DFT results

monoclinic HfO2 in P21/c, La on Hf's site next to interstitial H, net spin 2 μB at charge +2 and 1 μB at charge +1
functional: HISS
remark: the same atoms are lower as another defect; the host also self-traps holes; such values missed their lab check
vertical optical ionization energy, hole to the valence band, initial charge state +2: 2.27 eV